{"formula": "Mo(NH2)Cp2 adsorbed on Mo/N-terminated β-Mo2N(001)", "xc": "rev-vdW-DF2", "longest C-C bond length within the adsorbate [Å]": 1.50, "longest C-H bond length within the adsorbate [Å]": 1.16, "Mo-N bond length within the adsorbate [Å]": 2.16}
{"formula": "AlH2(hfac) adsorbed on Al-terminated θ-CuAl2(001)", "case": "hfac: hexafluoroacetylacetonate", "xc": "rev-vdW-DF2", "longest C-C bond length within the adsorbate [Å]": 1.52, "longest C-F bond length within the adsorbate [Å]": 1.37}
{"formula": "Ta(cyclo[CCHCHCHCH])(CO)4 adsorbed on Al-terminated Al3Ta(110)", "xc": "rev-vdW-DF2", "longest C-C bond length within the adsorbate [Å]": 1.50, "longest C-O bond length within the adsorbate [Å]": 1.35}
{"formula": "Mo((CH3)3CN)2(N(CH3)2)2 adsorbed on Mo(110) precovered with 3.4 N(CH3)2 per nm²", "case": "simulation cell of 1.75 nm² in the surface plane", "xc": "rev-vdW-DF2", "longest C-C bond length within the adsorbate [Å]": 1.54, "longest Mo-N bond length within the adsorbate [Å]": 1.98, "longest C-N bond length within the adsorbate [Å]": 1.45}
{"formula": "Ni(CH3N(CH3)CH2C(CH3)O)(dmap) adsorbed on Ni-terminated δ-Ni2Si(100) (axes b < a < c)", "case": "dmap: 1-dimethylamino-2-propoxide", "xc": "rev-vdW-DF2", "longest C-C bond length within the adsorbate [Å]": 1.53, "Ni-O bond length within the adsorbate [Å]": 2.15, "longest C-O bond length within the adsorbate [Å]": 1.44, "longest C-N bond length within the adsorbate [Å]": 1.49, "Ni-N bond length within the adsorbate [Å]": 2.08}
{"formula": "Sc(acac)2 adsorbed on Al/Sc-terminated Al3Sc(111)", "case": "acac: acetylacetonate", "xc": "rev-vdW-DF2", "longest C-C bond length within the adsorbate [Å]": 1.53, "longest Sc-O bond length within the adsorbate [Å]": 2.27, "longest C-O bond length within the adsorbate [Å]": 1.48}
{"formula": "cyclo[CH(CH3)CH2CH2CH2CH2] adsorbed on Ir(111)", "xc": "rev-vdW-DF2", "longest C-C bond length within the adsorbate [Å]": 1.54, "C-H bond length within the adsorbate [Å]": 1.16}
{"formula": "CH3C(CH2)CH3 adsorbed on Al-terminated γ-TiAl(110)", "xc": "rev-vdW-DF2", "longest C-C bond length within the adsorbate [Å]": 1.50}
{"formula": "Al(acac)Cl2 adsorbed on Al/Co-terminated CoAl(110)", "case": "acac: acetylacetonate", "xc": "rev-vdW-DF2", "longest C-C bond length within the adsorbate [Å]": 1.51, "C-O bond length within the adsorbate [Å]": 1.41, "Al-O bond length within the adsorbate [Å]": 1.86, "longest Al-Cl bond length within the adsorbate [Å]": 2.32}
{"formula": "ScCpCl adsorbed on Sc/Si-terminated ScSi(010) (axes c < a < b)", "xc": "rev-vdW-DF2", "remark": "the program warned about an electronic state", "longest C-C bond length within the adsorbate [Å]": 1.45, "Sc-Cl bond length within the adsorbate [Å]": 2.48}
{"formula": "Ni(CH2CHCH) on the Al/Ni-terminated (110) surface of NiAl", "xc": "rev-vdW-DF2", "longest C-C bond length within the adsorbate [Å]": 1.46}
{"formula": "adsorbed cyclo[CH2CH2CH2CH2CH2] on the Si-terminated NbSi2(10-12) surface", "xc": "rev-vdW-DF2", "longest C-C bond length within the adsorbate [Å]": 1.55}
{"formula": "cyclo-CH2CH2CH2CH2CH2_ads at the N/Ti-terminated TiN(100) surface", "xc": "rev-vdW-DF2", "longest C-C bond length within the adsorbate [Å]": 1.55}
{"formula": "cyclo-CH(SiCl)CHCHCHCH_ads at the Co/Si-terminated CoSi2(110) surface", "xc": "rev-vdW-DF2", "longest C-C bond length within the adsorbate [Å]": 1.56}
{"formula": "CH3CH(CH3)CH2CH(CH3)CH3 on Ru(10-11)", "xc": "rev-vdW-DF2", "longest C-C bond length within the adsorbate [Å]": 1.54}